{"compound": "TaFe₄In", "space_group": "F4̄3m", "method": "r²SCAN", "unit-cell edge length a [Å]": 6.917}
{"compound": "Ti₂Mo₃Si₃", "space_group": "Ibam", "system": "(100) surface plane, 9.6 Å slab", "method": "LDA", "remark": "doubtful: it includes the strain energy of another functional's geometry", "surface formation energy [J/m^2]": 3.1}